## Sc4HfAl2 [R-3m], (10-11) surface, 8.2 Å film
HSE06 hybrid DFT results
density of states N(E) averaged over approximately E_F ± 0.2 eV: 0.888 states/eV per atom

## (0001) Y2Pt6Si surface [R-3m], 5.8 Å thick
mBEEF results
density of states N(E) averaged over approximately E_F ± 0.2 eV: 0.541 states/eV per atom